Calculated properties

r²SCAN predicts that silver ferrite [P6_3/mmc, no. 194] (↑↑↓↓ spin order) has a highest spin magnetic moment among all atomic sites of 3.842 Bohr magnetons. PBEsol predicts that Zn3MnTe4 [R3m, no. 160] (120° spiral magnetic order) has a highest spin magnetic moment among all atomic sites of 4.119 Bohr magnetons and an E − E(FM start) of -21.96 meV per Mn atom. r²SCAN gives plutonium trichloride [P6_3/mmc, no. 194] a highest spin magnetic moment among all atomic sites of 4.802 Bohr magnetons. r²SCAN gives NiRb4O4 [C2/m, no. 12] a highest spin magnetic moment among all atomic sites of 0.964 Bohr magnetons.